Simulation summary

Formula; Space group; Functional; Elastic shear modulus [GPa]; Young modulus [GPa]
KCuFe2O4; P-6m2; r2SCAN+U; 56; 147
CaPdO3; Cmcm; DFT-r2SCAN; 83; 211